Task: estimate the r2SCAN ΔSCF result for a Ga atom (with a share of the trapped electrons; neighbours O at 1.87, 1.91 and 1.96 Å; nearest metal In at 2.73 Å; 4.15 Å from the defect) at interstitial H (charge -1; as a hydroxyl; nearest metals Ga at 2.4 Å, Zn at 2.6 Å, In at 2.7 Å, In at 2.7 Å and Zn at 3.0 Å) in amorphous multicomponent oxide with In, Ga and Zn cations in a mole ratio of 1:3:6 (remark: not checked against measurements; a learned potential made the glass; metals trap two of the electrons, and in HSE06 such forms are almost never as stable as charge +1; without the cell's charged background, about 0.2 eV higher per unit of positive charge).
Answer: core-electron binding energy shift ΔCEBE of Ga 2p from the Ga mean in the defect-free film -0.31 eV

Q: What does r2SCAN ΔSCF give for a Ga atom (neighbours O at 1.82, 1.85, 1.89 and 2.02 Å; nearest metal Ga at 2.80 Å; 2.25 Å from the defect) at an O vacancy (charge +2; the missing O was bonded to 2 Ga and 1 Zn; nearest metals Zn at 2.2 Å, Ga at 2.3 Å, Ga at 2.6 Å, Zn at 3.3 Å and Zn at 3.5 Å) in amorphous multicomponent oxide with In, Ga and Zn cations in a mole ratio of 1:2:1 (remark: not checked against measurements; a learned potential made the glass; without the cell's charged background, about 0.2 eV higher per unit of positive charge)?
A: The core-electron binding energy shift ΔCEBE of Ga 2p from the Ga mean in the defect-free film is 1.11 eV.

Task: estimate the HSE06 ΔSCF on r2SCAN geometries result for a Ga atom (neighbours O at 1.88, 1.88, 1.98 and 1.99 Å; H at 1.80 Å; nearest metal In at 2.99 Å; 1.8 Å from the defect) at an O vacancy holding one H (charge +1; as H on metal; the missing O was bonded to 1 In, 1 Ga and 1 Zn; nearest metals Ga at 2.0 Å, In at 2.1 Å, Zn at 2.7 Å, In at 3.1 Å and Ga at 3.4 Å) in amorphous InGaZnO4 (cooled at 270 K/ps) (remark: not checked against measurements; a learned potential made the glass; without the cell's charged background, about 0.2 eV higher per unit of positive charge).
Answer: core-electron binding energy shift ΔCEBE of Ga 2p from the Ga mean in the defect-free film 0.02 eV

Task: estimate the HSE06 ΔSCF on r2SCAN geometries result for a Ga atom (with a share of the trapped electrons; neighbours O at 1.84, 1.87 and 1.93 Å; nearest metal Ga at 2.43 Å; 4.58 Å from the defect) at an O vacancy holding one H (charge -1; as H on metal; the missing O was bonded to 3 Ga; nearest metals Ga at 1.9 Å, Ga at 2.0 Å, Ga at 2.6 Å, Ga at 3.2 Å and Ga at 3.4 Å) in amorphous oxide of In and Ga in the atomic ratio 1:5 (remark: not checked against measurements; a learned potential made the glass; metals trap two of the electrons, and in HSE06 such forms are almost never as stable as charge +1; without the cell's charged background, about 0.2 eV higher per unit of positive charge).
Answer: core-electron binding energy shift ΔCEBE of Ga 2p from the Ga mean in the defect-free film -0.34 eV

Q: What does r2SCAN ΔSCF give for C_O-H_i in β-gallium oxide (space group C2/m) (charge +3, on the O site with 3 Ga at 1.84 to 1.94 Å, atom: Ga with 3 O at 1.83 to 1.89 Å and 1 C at 2.00 Å, 2.0 Å from the defect) (remark: such values missed their lab check, which had only other elements)?
A: The ΔEB(Ga 2p) relative to the same site in the perfect lattice is 0.71 eV, the Ga 2p XPS chemical shift vs. the mean of all gallium sites in the defect-free crystal is 0.76 eV, the initial-state contribution to the Ga 2p core-level shift relative to the same site in the perfect crystal is 0.92 eV and the final-state term of the Ga 2p CLS (referenced to the equivalent site in the defect-free bulk) is -0.21 eV.

Q: What does HSE06 ΔSCF on r2SCAN geometries give for F_N-F_i in GaN (gallium nitride) (charge +1, atom: Ga with 3 N at 1.90 to 1.91 Å and 1 F at 1.93 Å, 1.9 Å from the defect) (remark: such values missed their lab check, which had only other elements)?
A: The Ga 2p core-level binding energy shift from the defect-free crystal is 1.05 eV.

Task: estimate the HSE06 ΔSCF result for a Ga atom (bonded to 4 As at 2.44 to 2.48 Å; 6.2 Å into the GaAs from the interface) in a stack of Ga-terminated GaAs(001)/HfO2 heterostructure (remark: atoms' shifts narrowly missed their lab check; one small model of the interface).
Answer: Ga 2p chemical shift from the average binding energy in the bulk-like region of the GaAs 0.01 eV

Task: estimate the HSE06 ΔSCF on r2SCAN geometries result for the metal atom (of those within 4 Å) whose 1s level changes most at an O vacancy (charge +2) in amorphous In-Ga-Zn oxide (In:Ga:Zn = 2:1:1) (remark: not checked against measurements; a learned potential made the glass; without the cell's charged background, about 0.2 eV higher per unit of positive charge; some sites include a lasting rearrangement of the glass).
Answer: site-averaged Ga 2p CLS (4 Ga sites, site BE minus mean Ga BE in the defect-free film) 0.45 eV, Ga 2p XPS binding-energy shift from the element's average in the defect-free film (lowest of 4 sites occupied by Ga) -0.15 eV, highest Ga 2p core-level shift among 4 Ga sites, relative to the mean Ga 2p binding energy of the defect-free film 0.98 eV, site-averaged In 3d CLS (13 In sites, site BE minus mean In BE in the defect-free film) 0.49 eV, In 3d XPS binding-energy shift from the element's average in the defect-free film (lowest of 13 sites occupied by In) -0.80 eV and highest In 3d core-level shift among 13 In sites, relative to the mean In 3d binding energy of the defect-free film 0.92 eV

Q: What does HSE06 ΔSCF on r2SCAN geometries give for a Ga atom (neighbours O at 1.87, 1.95, 1.95 and 1.98 Å; H at 1.72 Å; nearest metal Zn at 2.90 Å; 1.72 Å from the defect) at interstitial H (charge -1; as H on metal; nearest metals Ga at 1.7 Å, In at 1.9 Å, Zn at 2.7 Å, In at 3.1 Å and Zn at 3.2 Å) in amorphous multicomponent oxide with In, Ga and Zn cations in a mole ratio of 1:1:2 (remark: not checked against measurements; a learned potential made the glass; usually not the lowest form at this charge; without the cell's charged background, about 0.2 eV higher per unit of positive charge)?
A: The core-electron binding energy shift ΔCEBE of Ga 2p from the Ga mean in the defect-free film is 0.00 eV.

Task: estimate the HSE06 ΔSCF on r2SCAN geometries result for a Ga atom (neighbours O at 1.85, 1.86 and 1.87 Å; H at 1.57 Å; nearest metal Ga at 3.03 Å; 1.57 Å from the defect) at interstitial H (charge -1; as H on metal; nearest metals Ga at 1.6 Å, Ga at 2.4 Å, Zn at 2.4 Å, Ga at 2.8 Å and Zn at 2.9 Å) in amorphous multicomponent oxide with In, Ga and Zn cations in a mole ratio of 1:3:2 (remark: not checked against measurements; a learned potential made the glass; usually not the lowest form at this charge; includes a lasting rearrangement of the glass; without the cell's charged background, about 0.2 eV higher per unit of positive charge).
Answer: core-electron binding energy shift ΔCEBE of Ga 2p from the Ga mean in the defect-free film 0.07 eV

Q: What does PBEsol ΔSCF on HSE06 geometries give for a Ga atom (bonded to 3 O at 1.82 to 1.84 Å and 1 N at 1.86 Å; bonded to the added N; 6.8 Å into the amorphous InGa3Zn2O8 from the interface) at an O vacancy with added N (charge -1; 6.2 Å into the amorphous InGa3Zn2O8 from the interface) in a stack of a-HfO2/a-InGa3Zn2O8 stack (remark: atoms' shifts narrowly missed their lab check; one small model of the interface; includes a wider rearrangement of the stack)?
A: The gallium 2p binding energy minus its average over the interior of the amorphous InGa3Zn2O8 lacking the defect is -0.73 eV, the ΔE_init(Ga 2p) relative to the mean binding energy inside defect-free a-InGa3Zn2O8 is -0.52 eV and the Ga 2p final-state shift, referenced to the mean peak position in the interior of the pristine amorphous InGa3Zn2O8 is -0.21 eV.

Task: estimate the LAK ΔSCF on r2SCAN geometries result for a metal with a share of the trapped electrons at an O vacancy (charge 0) in amorphous In-Ga oxide (In:Ga = 1:2) (remark: not checked against measurements; a learned potential made the glass).
Answer: site-averaged Ga 2p CLS (9 Ga sites, site BE minus mean Ga BE in the defect-free film) -0.37 eV, Ga 2p XPS binding-energy shift from the element's average in the defect-free film (lowest of 9 sites occupied by Ga) -0.82 eV, highest Ga 2p core-level shift among 9 Ga sites, relative to the mean Ga 2p binding energy of the defect-free film 0.03 eV and 1σ spread of the Ga 2p core-level binding-energy shift over 9 sites where that atom is Ga 0.31 eV